Simulation summary

compound  symmetry  case  method  remark  result
ZrRh  Cmcm  -  PET-OMAD-S (machine-learned potential)  -  bulk modulus K 165 GPa
CFeY<sub>2</sub>Zn  P4/mmm  copper replacing iron (Cu<sub>Fe</sub>), 1-in-6 replacement  GAM  doubtful: it includes the strain energy of another functional's geometry  substitutional energy 0.35 eV
B<sub>6</sub>C  R-3m  -  MS-B86bl  doubtful: the average over energy may be far from the value at the Fermi level itself, and can even change the other way  density of states within about 0.4 eV of the Fermi energy 0.145 states/eV per atom
Au<sub>5</sub>Cu<sub>4</sub>Ga<sub>2</sub>  C2/m  -  DFT (r2SCAN)  doubtful: it includes the strain energy of another functional's geometry  formation energy per atom -0.07 eV atom⁻¹